Computed values

Within r²SCAN, Ba6Sr4V6O25 (001) [P1] (remark: may be polar) is found to have an E_surf of 0.59 J m-2. SrMg2As2 (0001) [P-3m1] was studied in r2SCAN+rVV10, where its E_surf equals 0.82 J m-2. VTcSi4 (10-2) [P21/m] was studied in r²SCAN, where its E_surf equals 2.06 J m-2. KCuHfS3 (011) [Cmcm] was studied in r2SCAN+rVV10, where its E_surf equals 0.64 J m-2. Within r2SCAN+rVV10, 2H-tungsten sulfoselenide (11-20) is found to have an E_surf of 1.60 J m-2. orthorhombic dichromium boride (113) was studied in r²SCAN, where its E_surf equals 3.31 J m-2. CuBS2 (120) [Pna21] was studied in r2SCAN+rVV10, where its E_surf equals 0.63 J m-2. The (010) surface of BiAlTeO6 [Pna21] was studied in r²SCAN, where its E_surf equals 1.00 J m-2. Within r²SCAN, Pb3CdRu4O14 (111) [C2] is found to have an E_surf of 0.92 J m-2. Zn3Ta2O8 (22-1) [C2/c] was studied in r²SCAN, where its E_surf equals 0.93 J m-2. Within r2SCAN+rVV10, a (0001)-oriented surface of Cs3As (cesium arsenide) [P63cm] is found to have an E_surf of 0.20 J m-2. The (001) surface of WIr [P2/m] was studied in PBEsol, where its E_surf equals 1.87 J m-2. ZnIn2SnN4 (112) [I-42m] was studied in r2SCAN+rVV10, where its E_surf equals 1.96 J m-2. The (10-13) surface of GeSb2Br2 [P-3m1] was studied in r2SCAN+rVV10, where its E_surf equals 0.33 J m-2. ThHf5N8 (100) [P4332] was studied in r²SCAN (remark: may be polar), where its E_surf equals 1.90 J m-2. The (114) surface of RhCuZn2Sb2 [I-42d] was studied in r2SCAN+rVV10, where its E_surf equals 1.14 J m-2. Pd4SbTe6I (01-12) [P3m1] was studied in r2SCAN+rVV10, where its E_surf equals 0.40 J m-2. Within r²SCAN, double perovskite strontium aluminum tantalate (110) is found to have an E_surf of 1.66 J m-2. The (110) surface of SrCu6In6 [Immm] was studied in r²SCAN, where its E_surf equals 0.83 J m-2. Within r²SCAN, Pd7Se4 (100) [P21212] is found to have an E_surf of 0.92 J m-2. Within r²SCAN, orthorhombic scandium tungstate (011) (remark: perhaps lowered by a distortion) is found to have an E_surf of 0.55 J m-2. Within r²SCAN, ScVFe2 (311) [Fm-3m] is found to have an E_surf of 1.55 J m-2. CuAlGe2N4 (010) [Pc] was studied in r²SCAN, where its E_surf equals 1.75 J m-2. Y5Ge3 (0001) [P63/mcm] was studied in r2SCAN+rVV10, where its E_surf equals 1.35 J m-2. Nb2FeNiSi2 (120) [Pmc21] was studied in r²SCAN, where its E_surf equals 2.59 J m-2. Within PBEsol, the (40-41) surface of Zr15WO9N16 [R3] is found to have an E_surf of 1.23 J m-2. Ti3AlGeSi4 (001) [Cmc21] was studied in r²SCAN, where its E_surf equals 1.64 J m-2. Nb5Se4 (310) [I4/m] was studied in r²SCAN, where its E_surf equals 0.68 J m-2. LiCa2AsSe (10-12) [P63/mmc] was studied in r2SCAN+rVV10, where its E_surf equals 0.92 J m-2. Within r2SCAN+U, CuBe2AlO4 (10-10) [P-3m1] is found to have an E_surf of 1.38 J m-2. Within r2SCAN+rVV10, W3TeS5 (113) [Cmc21] is found to have an E_surf of 1.16 J m-2. Within r²SCAN, Ag2Co2Te5Se (011) [Pmmn] is found to have an E_surf of 0.35 J m-2.